First-principles data

## an O vacancy with added S near the interface of HfO2/SiO2 on Si(001), 0.1 Å into the amorphous SiO2 from interface 1, the upper (001) face of Si against SiO2
r2SCAN results
remark: one site in one model; a metastable level in HSE06; the defect moves or rebonds away from this site; includes a wider rearrangement of the stack; the same calculation in HSE06 missed its lab check
(+2/+1) charge transition level above the Si VBM: 0.04 eV